Simulation summary

formula  symmetry  system  theory  remark  result
interstitial Ir in amorphous SiOCN containing 11% H  -  averaged over the lowest-energy site in each cell  PBEsol on r2SCAN geometries  not checked against measurements; the glass is a bond-switching model; charge or spin leaves the guest in some cells; inside a band  (2+/3+) level relative to the valence band maximum -0.73 eV
cubic Sc2O3  Ia-3  Mg on Sc's site next to a vacancy of Sc, in its lowest form at each charge  HSE06  the supercell may bias an open shell's anisotropy; not checked against measurements  (dE_f/dε_∥)_min over orientations, (001) biaxial strain, tension positive, q = -1, E$_F$ = E$_{VBM}$ -78 meV/%; max. slope of formation energy vs. (001) biaxial tensile strain across orientational variants of the defect, q = -1, E$_F$ = VBM 28 meV/%; dE_f/dε for uniaxial stress ∥ [110] (ε > 0 in tension, q = -1, E$_F$ = E$_{VBM}$, min. over orientations) -67 meV/%; maximum strain derivative of the defect formation energy over orientations, uniaxial tension along [110], charge state -1, Fermi level at the VBM 88 meV/%